formula	system	functional	remark	isotropic ²⁹Si hyperfine coupling a [MHz]	axial ²⁹Si hyperfine coupling b (A∥ = a + 2b) [MHz]
c-Si	substitutional Au dopant paired with a substitutional N dopant, charge -1, spin 1/2, about Cs symmetry, nucleus: Si with 4 Si at 2.35 to 2.37 Å, 3.78 Å from the atom with the most spin, mean of 2 alike	r2SCAN on HSE06 geometries	the isotropic part lacks core polarization	-26.8	-3.57